DFT results

## aqueous [Ta(H2P2O7)(OH)3(H2O)], octahedral, singlet, ligand bound by 2 phosphoryl O, protonated at phosphoryl O ×2; ligand, in any protonation state: pyrophosphate
ωB97M-V/SMD//B3LYP-D4 with 12 explicit outer waters results
total IAO charge on the outer water molecules: 0.41 e

## [In(NO3)3(H2O)3]⁰(aq), octahedral, singlet, ligand bound by 3 O; ligand, in any protonation state: nitrate
ωB97M-V/SMD//B3LYP-D4 with 12 explicit outer waters results
remark: a species may have a lower form
total IAO charge on the outer water molecules: 0.32 e

## aqueous [In(C4H4O4)(H2O)5]⁺, octahedral, singlet, ligand bound by 1 carboxyl O; ligand, in any protonation state: succinate
ωB97M-V/SMD//B3LYP-D4 with 12 explicit outer waters results
total IAO charge on the outer water molecules: 0.42 e

## [TaF5(H2O)2]⁰(aq), capped octahedral, singlet
ωB97M-V/SMD//B3LYP-D4 with 12 explicit outer waters results
total IAO charge on the outer water molecules: 0.33 e

## [AsO2(HO2)(OH)]⁻ in aqueous solution, tetrahedral, singlet, ligand bound by 1 O, protonated at O; ligand, in any protonation state: peroxide
ωB97M-V/SMD//B3LYP-D4 with 12 explicit outer waters results
total IAO charge on the outer water molecules: -0.17 e

## [Co(C2H6O7P2)(H2O)4]⁰(aq), octahedral, quartet, ligand bound by 2 phosphoryl O, protonated at alcohol O and phosphoryl O ×2; ligand, in any protonation state: 1-hydroxyethane-1,1-diphosphonate
ωB97M-V/SMD//B3LYP-D4 with 12 explicit outer waters results
total IAO charge on the outer water molecules: 0.26 e

## [BiF5]2- (solvent: water), square pyramidal, singlet
ωB97M-V/SMD//B3LYP-D4 with 12 explicit outer waters results
total IAO charge on the outer water molecules: -0.58 e

## [Ga(C2H3N3)(OH)(H2O)4]²⁺ complex in water, octahedral, singlet, ligand bound by 1 ring N, protonated at ring N; ligand, in any protonation state: 1,2,4-triazole
ωB97M-V/SMD//B3LYP-D4 with 12 explicit outer waters results
total IAO charge on the outer water molecules: 0.55 e